Calculated properties

| Crystal | Space group | Theory | Bulk modulus B0 [GPa] |
|---|---|---|---|
| Pr2Co2Al | Immm | DFT (PBEsol) | 88 |